Calculated properties

KNbS₃ [Amm2, #38]
functional: vdW-DF3-opt1
bulk modulus: 48 GPa

Cs2KRbS6 [Cm]
functional: r²SCAN
formation energy per atom: -0.99 eV per atom

Na4CdAs2 [R-3m], -1.2% biaxial strain in the (0001) plane
functional: TASK
direction-averaged hole mass m_h (harmonic mean): 0.987 m_e

CoNi [Pm3̄m, #221]
functional: SCAN
mean density of states in a window of roughly ±0.2 eV centred on E_F: 0.897 states/eV per atom
⟨v_F⟩: 4.108 10⁵ m/s
near-E_F spin polarization: -66.73 %
highest spin magnetic moment among all atomic sites: 1.955 μ_B
lab value: CoNi (Fm-3m): ordered moment 1.8 μB (for Co, neutron diffraction)